formula	space group	observed	theory	unit cell dimension a [Å]	length of lattice vector c [Å]	ρ [g/cm^3]	mean nearest-neighbor separation [Å]	mean interlayer d-spacing [Å]
alpha-SnO	P4/nmm	a = 3.8, c = 4.84 Å (tetragonal), density 6.446 g/cm³ (tetragonal, 273 K)	PBE+D3(BJ)	3.838	4.748	6.397	2.243	4.748